Simulation summary

Calculations on the band of the bend of SiH bonded to Ge and two Si (2 modes per cell) at the reacting site after the step SiH2Cl2(g) → SiH2Cl* + Cl* (at two bonded surface atoms (bare Ge and bare Ge)) on Si(110) slab with H atoms on the remaining surface sites (1.3 nm² surface cell) with r2SCAN+rVV10 (remark: the product may have lower forms) yield a harmonic wavenumber (intensity-weighted mean) of 625 cm-1 and a harmonic wavenumber with D in place of H of 468 cm-1.